According to PBEsol, AuZnGe [F-43m] has a θD from the mean sound velocity of 154.2 K.
According to r2SCAN, AgHg2AlSe4 (silver mercury aluminum selenide) [I-42m, No. 121] has an average volume per atom of 27.0 A^3/atom.